Simulation summary

According to DFT (PBEsol), InGaAsBi in P3m1 has a formation energy from the elements of -0.06 eV/atom.
According to DFT (PBEsol), V$_4$GaPb in P4/mmm has a formation energy from the elements of 0.00 eV/atom.
According to r2SCAN+SOC, ZrTiZn in I4mm has a formation energy from the elements of -0.17 eV/atom.
At the PET-OMAD-S (machine-learned potential) level, ordered GeS$_{0.75}$Te$_{0.25}$ in C2/m shows a formation energy from the elements of -0.20 eV/atom.